Relaxed structures from a DFT study of P on Al's site in Al2SbAs (P-4m2)

They can include metastable forms and reference structures, such as a clean host or a free molecule. Learned potentials proposed many of the starting structures, and made any amorphous part.

A periodic cell (Al23As12PSb12, charge +2), relaxed in r2SCAN+rVV10:
48
Lattice="-4.1789 -8.3578 -5.9181 4.1789 -8.3578 5.9181 -8.3578 4.1789 5.9181" pbc="T T T"
Sb -4.173 -8.345 -5.874
As -6.173 -6.272 -2.981
As -2.157 -6.273 -2.996
Al -2.131 -12.598 -1.601
Al -6.21 -8.416 -1.605
Al -2.143 -8.416 -1.613
Al -6.197 -4.136 -1.6
Al -2.144 -4.129 -1.597
Sb -4.191 -12.52 0.006
Sb -4.173 -8.361 0.03
Sb -8.326 -4.229 -0.032
Sb 0.005 -12.549 0.052
Sb -4.177 -4.186 0.056
Al -8.353 -2.105 1.519
P 0.004 -14.625 1.563
Al -4.169 -10.448 1.607
Al -8.343 -6.3 1.583
Al -4.192 -6.287 1.633
Al -0.027 -6.27 1.569
Al -4.209 -2.082 1.612
Al -0.003 -10.404 1.664
Al -0.013 -2.13 1.657
As -6.274 -10.44 2.937
As -2.093 -10.425 2.979
As -10.421 -6.321 2.961
As -6.295 -6.292 2.986
As -2.087 -6.273 2.957
As -6.316 -2.091 2.959
As -2.11 -2.119 2.962
Al -6.232 -12.491 4.305
Al -6.23 -8.394 4.319
Al -2.088 -8.335 4.328
Al 2.048 -8.286 4.319
Al -6.269 -4.183 4.305
Al -2.1 -4.201 4.32
Al -6.271 0.002 4.297
Sb -0.011 -8.353 5.945
Sb -4.171 -8.334 5.932
Sb -8.371 -4.19 5.875
Sb -4.188 -4.18 5.906
Sb -8.366 0.011 5.878
Sb -4.161 0.018 5.858
Al -4.163 -6.242 7.515
Al -0.001 -6.247 7.493
Al -4.161 -2.076 7.459
As -6.259 -2.082 8.82
As -6.241 -6.218 8.901
As -2.086 -6.247 8.901

A periodic cell (Al23As12PSb12), relaxed in r2SCAN+rVV10 with forces of up to 0.18 eV/Å left:
48
Lattice="-4.1789 -8.3578 -5.9181 4.1789 -8.3578 5.9181 -8.3578 4.1789 5.9181" pbc="T T T"
As -6.472 -6.297 -3.041
Al -6.309 -8.351 -1.663
Al -6.312 -4.233 -1.667
Al -2.09 -12.579 -1.583
Al -2.051 -8.33 -1.628
Al -2.057 -4.223 -1.626
Sb -4.191 -8.343 -0.079
Sb -4.194 -4.217 -0.074
Sb 0.01 -16.656 0.038
Sb 0.02 -12.621 0.039
Sb -8.338 -4.185 0.001
Al -4.196 -10.435 1.527
Al -4.113 -2.123 1.532
Al -0.02 -10.496 1.637
Al -8.34 -6.279 1.595
Al -4.197 -6.283 1.56
Al -0.006 -6.283 1.573
Al -8.188 -2.095 1.587
Al 0.056 -2.071 1.636
P -0.006 -14.638 1.672
As -6.268 -10.451 2.926
As -2.138 -10.469 2.931
As -2.101 -6.282 2.922
As -10.23 -2.096 2.916
As -2.059 -2.106 2.929
As 2.054 -10.448 2.998
As -10.4 -6.281 2.997
As -6.262 -6.294 2.973
As -6.135 -2.111 2.958
Al -6.257 -12.5 4.326
Al -6.244 -8.403 4.32
Al -2.109 -8.37 4.277
Al 2.07 -8.323 4.338
Al -6.251 -4.194 4.315
Al -2.096 -4.193 4.284
Al -6.26 -0.021 4.315
Sb -4.161 -8.362 5.922
Sb -0.04 -8.358 5.902
Sb -8.346 -4.232 5.922
Sb -4.168 -4.198 5.916
Sb -0.025 -4.204 5.903
Sb -8.345 0.019 5.922
Sb -4.171 -0.004 5.915
Al -4.256 -6.274 7.52
Al -0.189 -6.279 7.51
Al -4.186 -2.101 7.494
As -2.217 -6.264 8.928
As -6.27 -2.095 8.864

A periodic cell (Al23As12PSb12, charge -2), relaxed in r2SCAN+rVV10 with forces of up to 0.13 eV/Å left:
48
Lattice="-4.1789 -8.3578 -5.9181 4.1789 -8.3578 5.9181 -8.3578 4.1789 5.9181" pbc="T T T"
Sb -4.178 -8.379 -5.825
P -4.114 -6.954 -3.687
As -6.53 -6.291 -2.997
Al -6.204 -8.32 -1.688
Al -2.187 -8.303 -1.723
Al -6.303 -4.226 -1.686
Al -2.045 -4.176 -1.657
Al -1.964 -12.521 -1.502
Sb -4.177 -4.208 -0.085
Sb -8.302 -8.364 -0.014
Sb -0.068 -8.411 -0.037
Sb -4.184 -8.337 0.011
Sb -8.325 -4.165 0
Sb 0.01 -12.828 0.2
Al -0.023 -10.55 1.51
Al -4.095 -2.107 1.534
Al -4.212 -10.432 1.593
Al -8.339 -6.275 1.592
Al -4.182 -6.253 1.591
Al 0.006 -6.319 1.562
Al -8.163 -2.055 1.561
Al 0.062 -2.132 1.617
As -2.111 -10.45 2.933
As -2.08 -6.253 2.943
As -2.042 -2.103 2.934
As -6.293 -10.407 2.978
As 2.027 -10.391 2.985
As -10.408 -6.297 2.98
As -6.261 -6.252 2.982
As 2.079 -6.229 2.982
As -10.13 -2.063 2.958
As -6.12 -2.072 2.954
Al -2.113 -8.355 4.276
Al -6.293 -4.155 4.331
Al -2.093 -4.167 4.31
Al -6.24 0.015 4.335
Al -6.285 -12.465 4.372
Al -6.4 -8.326 4.402
Al 2.079 -8.287 4.36
Sb -4.191 -8.333 5.885
Sb -0.049 -8.331 5.914
Sb -4.189 -4.17 5.925
Sb -0.009 -4.161 5.9
Sb -8.345 -0.033 5.915
Al -4.271 -6.261 7.526
Al -0.195 -6.236 7.518
Al -4.203 -2.074 7.523
As -2.229 -6.222 8.929

A periodic cell (Al23As12PSb12, charge -1, atomic moments summing to 0.2 μB), relaxed in r2SCAN+rVV10 with forces of up to 0.17 eV/Å left:
48
Lattice="-4.1789 -8.3578 -5.9181 4.1789 -8.3578 5.9181 -8.3578 4.1789 5.9181" pbc="T T T"
Sb -4.166 -8.324 -5.856
As -6.468 -6.298 -3.049
Al -6.307 -8.35 -1.676
Al -6.307 -4.237 -1.684
Al -2.078 -12.572 -1.578
Al -2.056 -8.331 -1.647
Al -2.063 -4.225 -1.645
Sb -4.192 -8.348 -0.079
Sb -4.195 -4.219 -0.078
Sb -8.347 -8.361 -0.003
Sb -8.328 -4.187 -0.003
Sb 0.023 -12.591 0.059
Al -4.201 -10.437 1.535
Al -4.116 -2.123 1.532
Al -0.019 -10.472 1.631
Al -8.341 -6.278 1.598
Al -4.192 -6.285 1.561
Al -0.003 -6.28 1.576
Al -8.182 -2.099 1.589
Al 0.052 -2.089 1.63
P -0.001 -14.642 1.697
As -6.273 -10.454 2.937
As -2.136 -10.467 2.93
As -2.096 -6.278 2.921
As -10.23 -2.099 2.905
As -2.061 -2.107 2.925
As 2.053 -10.44 2.994
As -10.405 -6.29 2.991
As -6.26 -6.297 2.971
As 2.086 -6.275 2.96
As -6.133 -2.108 2.963
Al -6.264 -12.512 4.337
Al -6.256 -8.397 4.332
Al -2.103 -8.367 4.267
Al 2.082 -8.333 4.345
Al -6.256 -4.195 4.316
Al -2.094 -4.191 4.276
Al -6.262 -0.017 4.319
Sb -4.155 -8.366 5.916
Sb -0.04 -8.356 5.903
Sb -8.355 -4.212 5.918
Sb -4.166 -4.194 5.915
Sb -0.026 -4.201 5.901
Sb -8.355 0.005 5.919
Al -4.259 -6.276 7.516
Al -0.191 -6.277 7.514
Al -4.191 -2.096 7.504
As -2.22 -6.264 8.918

A periodic cell (Al23As12PSb12, charge +1, atomic moments summing to 0.5 μB), relaxed in r2SCAN+rVV10 with forces of up to 0.13 eV/Å left:
48
Lattice="-4.1789 -8.3578 -5.9181 4.1789 -8.3578 5.9181 -8.3578 4.1789 5.9181" pbc="T T T"
Sb -4.171 -8.32 -5.887
As -6.322 -6.275 -2.98
Al -2.112 -12.579 -1.595
Al -6.257 -8.379 -1.615
Al -2.103 -8.374 -1.612
Al -6.251 -4.171 -1.617
Al -2.106 -4.165 -1.607
Sb 0.014 -12.572 0.031
Sb -4.18 -8.35 -0.006
Sb -8.352 -8.344 -0.022
Sb -8.339 -4.197 -0.012
Sb -4.183 -4.192 0.004
P 0.003 -14.625 1.602
Al -4.178 -10.441 1.58
Al -0.009 -10.446 1.644
Al -8.347 -6.279 1.593
Al -4.19 -6.277 1.607
Al -0.018 -6.271 1.575
Al -8.29 -2.092 1.56
Al -4.166 -2.096 1.589
Al 0.012 -2.09 1.643
As -6.271 -10.443 2.934
As -2.091 -6.272 2.949
As -10.381 -2.091 2.938
As -2.106 -10.441 2.962
As 2.088 -10.419 2.983
As -10.421 -6.294 2.977
As -6.28 -6.284 2.979
As -6.24 -2.094 2.964
As -2.086 -2.105 2.957
Al -6.246 -12.496 4.312
Al -6.235 -8.391 4.315
Al -2.089 -8.348 4.311
Al 2.058 -8.305 4.324
Al -6.262 -4.183 4.313
Al -2.091 -4.191 4.311
Al -6.269 -0.002 4.311
Sb -0.016 -8.355 5.931
Sb -4.165 -8.345 5.926
Sb -8.36 -4.201 5.901
Sb -4.177 -4.184 5.912
Sb -0.011 -4.179 5.922
Sb -8.359 0.019 5.904
Al -4.202 -6.255 7.517
Al -0.073 -6.261 7.508
Al -4.175 -2.084 7.482
As -6.267 -2.084 8.843
As -2.139 -6.253 8.909

A periodic cell (Al23As12PSb12), relaxed in r2SCAN+rVV10 with forces of up to 0.10 eV/Å left:
48
Lattice="-4.1789 -8.3578 -5.9181 4.1789 -8.3578 5.9181 -8.3578 4.1789 5.9181" pbc="T T T"
Sb -4.201 -8.294 -5.821
As -6.225 -6.274 -3.109
As -2.053 -10.505 -2.907
Al -6.334 -8.258 -1.676
Al -6.343 -4.291 -1.679
Al -2.16 -8.399 -1.604
Al -2.153 -4.119 -1.613
Al -2.144 -12.611 -1.535
Sb -4.256 -8.355 -0.028
Sb -0.042 -8.37 -0.017
Sb -8.373 -4.201 0.011
Sb -4.248 -4.185 -0.049
Sb -0.048 -4.142 -0.009
Sb 0.019 -12.543 0.059
Al -4.22 -10.437 1.582
Al -8.344 -6.281 1.602
Al -4.175 -6.261 1.554
Al -0.043 -6.256 1.584
Al -8.224 -2.108 1.601
Al -4.144 -2.108 1.566
Al -0.03 -10.42 1.683
Al 0.015 -2.091 1.686
As 2.071 -6.256 2.938
As -6.247 -6.247 2.944
As -6.293 -10.454 2.995
As -2.146 -10.461 2.978
As 2.093 -10.372 2.996
As -2.114 -6.269 2.955
As -10.329 -2.082 2.957
As -6.185 -2.095 2.991
As -2.095 -2.085 2.983
Al -2.122 -8.362 4.318
Al -6.275 -8.317 4.309
Al -6.271 -4.185 4.329
Al -2.118 -4.178 4.324
Al -6.282 -0.005 4.347
Al -6.311 -12.575 4.351
Al 2.024 -8.265 4.367
Sb -4.195 -8.358 5.945
Sb -0.059 -8.339 5.945
Sb -4.197 -4.185 5.94
Sb -4.185 0 5.927
Sb -0.06 -4.204 5.955
P -6.994 -10.427 6.643
Al -4.184 -6.266 7.53
Al -4.17 -2.083 7.515
Al -0.023 -6.276 7.601
As -2.133 -6.291 8.908

A periodic cell (Al47As24PSb24, charge +2), relaxed in r2SCAN+rVV10:
96
Lattice="0 8.3578 11.8363 8.3578 -12.5367 0 8.3578 12.5367 0" pbc="T T T"
Sb 8.358 -8.36 0.031
Sb 4.18 -4.185 0.002
Sb 12.534 -4.185 0.003
Sb 4.196 -0.018 0
Sb 12.523 -0.019 0.001
Sb 4.193 4.196 0.001
Sb 8.358 4.197 0.002
Sb 12.522 4.196 0.003
Sb 8.356 12.541 0.025
P 8.359 -10.447 1.547
Al 4.183 2.09 1.544
Al 12.532 2.089 1.546
Al 4.187 -2.105 1.597
Al 8.357 -2.122 1.582
Al 12.527 -2.104 1.599
Al 8.358 2.089 1.581
Al 4.192 6.277 1.604
Al 8.358 6.295 1.595
Al 12.524 6.277 1.604
Al 8.358 -6.254 1.672
Al 8.357 10.431 1.666
As 6.273 -2.093 2.95
As 2 2.09 2.937
As 14.715 2.09 2.936
As 6.254 -6.25 2.971
As 10.461 -6.25 2.971
As 10.44 -2.094 2.951
As 6.247 2.09 2.953
As 10.467 2.091 2.955
As 6.274 6.265 2.961
As 10.441 6.265 2.961
As 6.255 10.422 2.966
As 10.459 10.422 2.967
Al 6.263 -4.159 4.334
Al 10.449 -4.159 4.336
Al 6.268 -0.004 4.302
Al 10.444 -0.004 4.303
Al 2.052 4.229 4.34
Al 6.272 4.178 4.318
Al 10.442 4.178 4.319
Al 14.664 4.228 4.34
Al 6.271 8.334 4.339
Al 10.441 8.334 4.339
Al 6.313 12.483 4.328
Al 10.4 12.482 4.329
Sb 8.355 -4.175 5.913
Sb 4.168 0.026 5.881
Sb 8.356 0.002 5.896
Sb 12.546 0.028 5.881
Sb 4.174 4.156 5.907
Sb 8.357 4.17 5.918
Sb 12.543 4.157 5.906
Sb 4.18 8.353 5.922
Sb 8.357 8.351 5.927
Sb 12.533 8.353 5.92
Sb 8.356 12.528 5.952
Sb 8.358 16.725 5.956
Al 8.358 -6.24 7.528
Al 8.358 -2.081 7.486
Al 4.176 2.078 7.526
Al 8.358 2.076 7.503
Al 12.541 2.08 7.526
Al 4.162 6.265 7.513
Al 8.359 6.258 7.512
Al 12.555 6.266 7.514
Al 8.357 10.427 7.529
Al 4.212 10.461 7.484
Al 12.503 10.46 7.484
Al 8.358 14.626 7.532
As 6.259 -2.077 8.839
As 10.456 -2.079 8.84
As 6.284 2.069 8.887
As 10.431 2.069 8.887
As 6.262 6.246 8.865
As 10.454 6.247 8.867
As 2.072 6.288 8.902
As 14.643 6.287 8.902
As 6.269 10.445 8.883
As 10.446 10.445 8.882
As 6.269 14.632 8.886
As 10.446 14.632 8.885
Al 6.221 -0.034 10.229
Al 10.493 -0.034 10.228
Al 2.096 4.186 10.247
Al 6.258 4.166 10.238
Al 10.456 4.167 10.238
Al 14.619 4.185 10.249
Al 6.276 8.342 10.223
Al 10.441 8.343 10.224
Al 2.14 8.404 10.225
Al 14.575 8.405 10.223
Al 6.28 12.536 10.235
Al 10.435 12.536 10.234
Sb 8.357 4.126 11.819
Sb 8.359 8.338 11.828
Sb 8.359 16.759 11.827

A periodic cell (Al47As24PSb24), relaxed in r2SCAN+rVV10:
96
Lattice="0 8.3578 11.8363 8.3578 -12.5367 0 8.3578 12.5367 0" pbc="T T T"
Sb 8.357 -12.465 0.011
Sb 8.357 -8.435 0.014
Sb 4.177 -4.173 0.004
Sb 8.361 -4.23 0.015
Sb 12.543 -4.178 0.001
Sb 8.359 -0.006 0.002
Sb 8.362 8.416 0.008
Al 8.36 -6.322 1.631
Al 4.19 -2.081 1.594
Al 8.363 -2.109 1.593
Al 12.535 -2.086 1.592
Al 4.305 2.095 1.593
Al 8.36 2.095 1.591
Al 12.414 2.091 1.587
Al 4.188 6.267 1.592
Al 8.359 6.295 1.588
Al 12.531 6.269 1.592
Al 8.361 10.504 1.63
P 8.352 -10.448 1.663
As 14.43 2.098 2.944
As 6.257 -6.276 2.964
As 10.463 -6.275 2.966
As 6.276 -2.091 2.962
As 10.449 -2.091 2.961
As 2.293 2.1 2.951
As 6.332 2.093 2.983
As 10.389 2.093 2.981
As 6.274 6.272 2.96
As 10.443 6.275 2.958
As 6.259 10.46 2.967
As 10.462 10.465 2.964
Al 6.267 -4.181 4.324
Al 10.454 -4.18 4.325
Al 2.129 0.034 4.304
Al 6.277 -0.003 4.33
Al 10.443 -0.002 4.329
Al 14.594 0.03 4.302
Al 2.131 4.161 4.309
Al 6.279 4.186 4.335
Al 10.439 4.187 4.331
Al 14.591 4.161 4.309
Al 6.272 8.361 4.322
Al 10.45 8.365 4.319
Sb 8.361 -8.36 5.871
Sb 8.36 -4.178 5.914
Sb 4.19 0.005 5.929
Sb 8.36 -0.005 5.928
Sb 12.532 0.003 5.928
Sb 4.194 4.186 5.938
Sb 8.361 4.182 5.936
Sb 12.524 4.18 5.934
Sb 4.186 8.353 5.921
Sb 8.363 8.364 5.915
Sb 12.536 8.354 5.92
Sb 8.361 12.561 5.865
Al 8.361 -6.277 7.497
Al 8.36 -2.093 7.513
Al 4.191 2.093 7.528
Al 8.361 2.083 7.525
Al 12.531 2.09 7.527
Al 4.184 6.273 7.533
Al 8.36 6.275 7.517
Al 12.536 6.269 7.526
Al 4.191 10.447 7.513
Al 12.53 10.448 7.512
Al 8.361 10.475 7.483
Al 8.359 14.637 7.486
As 6.266 -2.094 8.868
As 10.452 -2.093 8.869
As 6.28 2.075 8.902
As 10.441 2.075 8.903
As 2.079 6.282 8.889
As 6.278 6.265 8.886
As 10.443 6.264 8.883
As 14.638 6.282 8.883
As 6.283 10.456 8.869
As 10.437 10.456 8.869
As 6.279 14.643 8.867
As 10.44 14.641 8.865
Al 2.089 4.188 10.241
Al 14.631 4.19 10.24
Al 2.109 8.384 10.249
Al 6.281 8.36 10.232
Al 10.435 8.358 10.23
Al 14.607 8.381 10.246
Al 6.282 12.553 10.222
Al 10.436 12.553 10.224
Al 6.246 -0.032 10.252
Al 10.47 -0.033 10.253
Al 6.271 4.173 10.252
Al 10.448 4.174 10.25
Sb 4.201 8.366 11.834
Sb 12.516 8.36 11.832
Sb 4.208 12.536 11.831
Sb 12.512 12.536 11.833
Sb 8.36 12.551 11.833

A periodic cell (Al47As24PSb24, charge +1, atomic moments summing to 0.5 μB), relaxed in r2SCAN+rVV10:
96
Lattice="0 8.3578 11.8363 8.3578 -12.5367 0 8.3578 12.5367 0" pbc="T T T"
Sb 8.36 -12.5 0.023
Sb 8.36 -8.398 0.023
Sb 4.179 -4.179 0.009
Sb 8.359 -4.228 0.004
Sb 12.538 -4.179 0.009
Sb 4.197 -0.003 0.004
Sb 8.358 -0.012 0.003
Sb 12.521 -0.003 0.004
Sb 4.2 4.188 0.004
Sb 8.359 4.195 0.004
Sb 12.517 4.186 0.006
Sb 8.359 8.406 0.004
P 8.359 -10.447 1.601
Al 4.188 -2.091 1.6
Al 8.359 -2.114 1.594
Al 12.531 -2.092 1.601
Al 4.249 2.093 1.576
Al 8.359 2.092 1.592
Al 12.468 2.092 1.577
Al 4.19 6.273 1.604
Al 8.359 6.294 1.597
Al 12.528 6.272 1.604
Al 8.359 -6.289 1.654
Al 8.359 10.467 1.653
As 6.257 -6.265 2.973
As 10.461 -6.265 2.973
As 6.273 -2.092 2.961
As 10.445 -2.092 2.962
As 2.167 2.093 2.95
As 6.292 2.091 2.975
As 10.424 2.091 2.975
As 14.55 2.093 2.95
As 6.274 6.269 2.965
As 10.442 6.27 2.965
As 6.258 10.444 2.972
As 10.46 10.445 2.971
Al 6.266 -4.171 4.333
Al 10.45 -4.171 4.333
Al 2.087 -0.01 4.323
Al 6.274 -0.004 4.322
Al 10.443 -0.004 4.323
Al 14.629 -0.011 4.323
Al 2.093 4.193 4.33
Al 6.277 4.183 4.33
Al 10.44 4.184 4.33
Al 14.625 4.193 4.33
Al 6.271 8.349 4.335
Al 10.444 8.35 4.334
Sb 8.359 -4.177 5.919
Sb 4.181 0.015 5.913
Sb 8.359 -0.003 5.918
Sb 12.537 0.015 5.914
Sb 0.002 4.182 5.917
Sb 4.186 4.17 5.927
Sb 8.359 4.175 5.932
Sb 12.532 4.169 5.926
Sb 4.182 8.352 5.925
Sb 8.359 8.358 5.926
Sb 12.534 8.351 5.924
Sb 8.358 12.544 5.913
Al 8.359 -6.259 7.517
Al 8.359 -2.088 7.505
Al 4.183 2.086 7.534
Al 8.359 2.08 7.519
Al 12.536 2.086 7.533
Al 4.175 6.268 7.527
Al 8.359 6.266 7.519
Al 12.543 6.267 7.526
Al 4.202 10.452 7.503
Al 8.36 10.451 7.512
Al 12.516 10.452 7.502
Al 8.359 14.632 7.514
As 6.261 -2.087 8.858
As 10.455 -2.087 8.858
As 6.281 2.072 8.9
As 10.436 2.072 8.9
As 2.077 6.284 8.898
As 6.271 6.256 8.882
As 10.447 6.256 8.882
As 14.639 6.285 8.898
As 10.442 10.45 8.881
As 6.276 10.45 8.88
As 6.275 14.637 8.882
As 10.443 14.636 8.882
Al 6.233 -0.034 10.245
Al 10.484 -0.034 10.243
Al 2.093 4.187 10.25
Al 14.624 4.187 10.25
Al 2.125 8.392 10.24
Al 6.278 8.352 10.233
Al 10.439 8.352 10.234
Al 14.593 8.393 10.241
Al 6.281 12.544 10.235
Al 10.436 12.544 10.236
Al 6.265 4.17 10.251
Al 10.452 4.17 10.25

A periodic cell (Al47As24PSb24), relaxed in r2SCAN+rVV10:
96
Lattice="0 8.3578 11.8363 8.3578 -12.5367 0 8.3578 12.5367 0" pbc="T T T"
Sb 8.366 -8.362 0.043
Sb 4.158 -4.186 0.008
Sb 8.348 -4.241 0.017
Sb 12.526 -4.165 0.007
Sb 4.18 -0.009 0.01
Sb 8.348 -0.009 0.015
Sb 12.494 0.04 0.039
Sb 12.498 4.149 0.041
Sb 4.193 4.198 0.007
Sb 8.348 4.202 0.02
Sb 8.345 8.425 0.021
Sb 8.357 12.558 0.044
P 1.31 2.096 0.71
Al 4.198 -2.096 1.596
Al 8.361 -2.117 1.602
Al 12.54 -2.075 1.598
Al 4.279 2.096 1.6
Al 8.386 2.096 1.608
Al 4.198 6.281 1.596
Al 8.357 6.304 1.61
Al 12.535 6.262 1.601
Al 8.35 -6.288 1.692
Al 12.556 2.092 1.712
Al 8.346 10.476 1.691
As 14.72 2.084 2.808
As 2.148 2.098 2.93
As 6.244 -6.295 3
As 10.47 -6.244 2.981
As 6.272 -2.105 2.975
As 10.447 -2.08 2.97
As 6.325 2.088 2.982
As 10.428 2.097 2.999
As 6.267 6.289 2.98
As 10.443 6.266 2.977
As 10.466 10.428 2.976
As 6.24 10.483 3.006
Al 6.262 -4.195 4.343
Al 10.446 -4.155 4.347
Al 6.273 -0.008 4.333
Al 10.436 0.008 4.349
Al 14.567 0.126 4.266
Al 14.579 4.056 4.251
Al 2.034 4.214 4.329
Al 6.275 4.186 4.326
Al 6.254 8.381 4.344
Al 10.386 12.51 4.315
Al 10.438 4.18 4.362
Al 10.441 8.339 4.351
Sb 8.353 -4.176 5.94
Sb 4.149 0.029 5.892
Sb 8.345 -0.002 5.949
Sb 12.529 0.004 5.939
Sb 4.165 4.145 5.9
Sb 8.339 4.186 5.948
Sb 12.553 4.204 5.931
Sb 16.648 4.181 5.901
Sb 4.17 8.366 5.948
Sb 8.344 8.361 5.937
Sb 12.532 8.362 5.942
Sb 8.294 12.556 5.9
Al 8.347 -6.277 7.511
Al 8.379 -2.089 7.537
Al 4.185 2.079 7.54
Al 8.354 2.091 7.533
Al 12.547 2.109 7.501
Al 4.184 6.245 7.492
Al 8.357 6.272 7.533
Al 12.551 6.279 7.548
Al 4.164 10.461 7.54
Al 8.338 10.469 7.502
Al 12.502 10.469 7.5
Al 8.368 14.638 7.499
As 2.095 6.237 8.845
As 6.252 -2.079 8.858
As 10.442 -2.09 8.933
As 6.279 2.057 8.93
As 10.461 2.12 8.861
As 6.26 6.254 8.888
As 10.445 6.278 8.899
As 14.647 6.309 8.933
As 6.262 10.452 8.894
As 10.422 10.463 8.879
As 6.28 14.646 8.877
As 10.443 14.629 8.888
Al 10.454 0.054 10.24
Al 2.074 4.182 10.244
Al 10.439 4.182 10.248
Al 2.085 8.302 10.238
Al 6.264 8.35 10.246
Al 10.435 8.37 10.247
Al 6.276 12.557 10.239
Al 6.218 -0.061 10.284
Al 6.254 4.166 10.261
Al 14.621 4.192 10.254
Al 14.571 8.431 10.277
Al 10.436 12.544 10.252

A periodic cell (Al23As12PSb12, charge +2), relaxed in HSE06:
48
Lattice="-4.1789 -8.3578 -5.9181 4.1789 -8.3578 5.9181 -8.3578 4.1789 5.9181" pbc="T T T"
Sb -4.171 -8.334 -5.873
As -6.172 -6.27 -2.986
As -2.163 -6.273 -2.996
Al -2.132 -12.593 -1.6
Al -6.214 -8.417 -1.596
Al -2.139 -8.42 -1.604
Al -6.2 -4.131 -1.593
Al -2.139 -4.125 -1.589
Sb -4.188 -12.521 0.004
Sb -4.173 -8.362 0.028
Sb -8.328 -4.22 -0.03
Sb -4.176 -4.186 0.047
Sb 0.003 -12.56 0.055
Al -8.347 -2.101 1.515
P 0.005 -14.629 1.566
Al -4.168 -10.448 1.603
Al -8.346 -6.297 1.578
Al -4.189 -6.285 1.626
Al -0.024 -6.269 1.569
Al -4.206 -2.085 1.608
Al -0.015 -2.131 1.648
Al -0.003 -10.402 1.654
As -6.273 -10.441 2.941
As -2.089 -10.424 2.977
As -10.427 -6.317 2.959
As -6.294 -6.292 2.981
As -2.086 -6.273 2.959
As -6.311 -2.094 2.962
As -2.106 -2.116 2.963
Al -6.225 -12.494 4.306
Al -6.227 -8.392 4.32
Al -2.086 -8.335 4.333
Al 2.046 -8.292 4.322
Al -6.273 -4.187 4.311
Al -2.1 -4.2 4.324
Al -6.272 0.002 4.302
Sb -0.008 -8.357 5.941
Sb -4.172 -8.335 5.93
Sb -8.376 -4.187 5.879
Sb -4.189 -4.179 5.904
Sb -8.367 0.009 5.879
Sb -4.166 0.013 5.865
Al -4.165 -6.242 7.51
Al -0.006 -6.25 7.478
Al -4.164 -2.08 7.462
As -6.261 -2.082 8.83
As -6.245 -6.222 8.899
As -2.085 -6.247 8.897

A periodic cell (Al23As12PSb12, charge +1, net moment 1 μB), relaxed in HSE06:
48
Lattice="-4.1789 -8.3578 -5.9181 4.1789 -8.3578 5.9181 -8.3578 4.1789 5.9181" pbc="T T T"
As -6.335 -6.272 -2.986
Al -2.115 -12.579 -1.592
Al -6.261 -8.377 -1.612
Al -2.098 -8.375 -1.606
Al -6.254 -4.17 -1.611
Al -2.1 -4.165 -1.6
Sb 0.01 -16.668 0.034
Sb 0.01 -12.583 0.037
Sb -4.181 -8.35 -0.012
Sb -8.339 -4.197 -0.007
Sb -4.182 -4.193 -0.001
P 0.003 -14.627 1.609
Al -4.178 -10.441 1.574
Al -0.008 -10.444 1.638
Al -8.347 -6.282 1.589
Al -4.189 -6.278 1.598
Al -0.017 -6.269 1.574
Al -8.281 -2.091 1.554
Al -4.165 -2.096 1.582
Al 0.011 -2.091 1.637
As -6.27 -10.442 2.937
As -2.092 -6.271 2.949
As -10.369 -2.091 2.937
As -2.105 -10.443 2.96
As 2.087 -10.422 2.985
As -10.423 -6.292 2.976
As -6.279 -6.286 2.978
As -6.236 -2.094 2.965
As -2.086 -2.102 2.956
Al -6.239 -12.496 4.317
Al -6.234 -8.39 4.321
Al -2.091 -8.348 4.314
Al 2.057 -8.308 4.33
Al -6.262 -4.185 4.318
Al -2.094 -4.19 4.314
Al -6.268 0 4.315
Sb -0.018 -8.355 5.928
Sb -4.165 -8.344 5.926
Sb -8.36 -4.199 5.903
Sb -4.178 -4.181 5.912
Sb -0.014 -4.177 5.918
Sb -8.358 0.019 5.905
Sb -4.174 0.009 5.897
Al -4.203 -6.253 7.513
Al -0.081 -6.26 7.497
Al -4.176 -2.085 7.48
As -6.266 -2.086 8.85
As -2.14 -6.251 8.908

A periodic cell (Al23As12PSb12), relaxed in HSE06:
48
Lattice="-4.1789 -8.3578 -5.9181 4.1789 -8.3578 5.9181 -8.3578 4.1789 5.9181" pbc="T T T"
As -6.482 -6.294 -3.04
Al -6.309 -8.349 -1.657
Al -6.309 -4.232 -1.661
Al -2.102 -12.58 -1.581
Al -2.042 -8.334 -1.623
Al -2.048 -4.222 -1.622
Sb -4.188 -8.347 -0.078
Sb -4.186 -4.217 -0.075
Sb 0.004 -16.644 0.041
Sb 0.01 -12.627 0.037
Sb -8.334 -4.186 0.002
Al -4.196 -10.438 1.525
Al -4.119 -2.124 1.533
Al -0.019 -10.489 1.629
Al -8.342 -6.279 1.592
Al -4.197 -6.284 1.553
Al -0.005 -6.284 1.578
Al -8.191 -2.095 1.583
Al 0.05 -2.073 1.627
P -0.01 -14.635 1.673
As -6.268 -10.454 2.929
As -2.135 -10.469 2.931
As -2.104 -6.281 2.922
As -10.219 -2.098 2.923
As -2.062 -2.103 2.929
As 2.055 -10.448 2.995
As -10.406 -6.284 2.993
As -6.262 -6.298 2.972
As -6.142 -2.107 2.96
Al -6.255 -12.502 4.334
Al -6.242 -8.406 4.328
Al -2.104 -8.37 4.279
Al 2.064 -8.326 4.343
Al -6.248 -4.194 4.315
Al -2.099 -4.192 4.285
Al -6.261 -0.015 4.319
Sb -4.155 -8.364 5.92
Sb -0.042 -8.363 5.904
Sb -8.339 -4.223 5.922
Sb -4.169 -4.199 5.915
Sb -0.033 -4.199 5.9
Sb -8.342 0.01 5.928
Sb -4.173 -0.002 5.915
Al -4.252 -6.277 7.515
Al -0.187 -6.278 7.497
Al -4.183 -2.1 7.488
As -2.211 -6.26 8.919
As -6.264 -2.098 8.866
